formula & space group & case & observed & theory & remark & net spin moment [μ_B/atom] \\
\hline
rutile MoO2 & P42/mnm & -1.5% biaxial strain in the (110) plane & - & HSE06 & - & 0.67 \\
MnCoNi14 & Amm2 & -3.6% uniaxial strain along [010], other dimensions held & - & PBEsol & - & 0.80 \\
FeRuPd2 & P3m1 & - & - & r2SCAN & doubtful & 0.58 \\
Ba3Fe2CuO8 & Pmmm & on the lattice of Sr3Fe2CuO8 & - & HSE06 & - & 0.61 \\
Fe6CoMn2Ni3 & P4mm & - & - & PBEsol & doubtful & 1.04 \\
TiFe3Al2 & P4/mmm & -1.2% biaxial strain in the (001) plane & - & PBEsol+SOC & - & 0.21 \\
Ni3AuCu2 & P6/mmm & - & - & LDA+SOC & doubtful & 0.16 \\
LaFeO3 & R-3c & spins up-up-down-down & LaFeO3 (orthorhombic perovskite, Pnma): saturation moment per atom = 0.0088 μB (single crystal, in a saturating field, weak ferromagnetic moment of canted antiferromagnet) & r2SCAN & - & 0.00 \\
CoSeS & Pmn21 & spins alternating (110) planes & - & PBEsol & - & 0.00 \\
CoNi2Zn & P4/mmm & - & - & HSE06 & - & 0.72 \\
LaMn2SiN & Cmcm & +1.5% uniaxial strain along [100] & - & MGGAC & - & 0.00 \\
Co5Al & P-62m & +1% biaxial strain in the (0001) plane & - & MS-PBEl & - & 1.33 \\
NiCo & Pm-3m & - & Co0.5Ni0.5 (alloy, fcc, Fm-3m): saturation moment per atom = 1.173 μB (298 K) & PBEsol+SOC & - & 1.13 \\
Ir4CoAl5 & P4/mmm & -1.2% biaxial strain in the (001) plane & - & r2SCAN & - & 0.07 \\
MnGa2BiO8 & Cmmm & on the lattice of MnGa2SbO8 & - & PBEsol & - & 0.16 \\
Sr2CuP2O8 & C2/m & - & - & HSE06 & - & 0.08 \\